## ScRhPd2 (No. 123)
DFT-r2SCAN results
N(E) within ~0.2 eV of EF: 0.975 states/eV per atom
mean carrier speed at the Fermi energy: 3.455 10⁵ m/s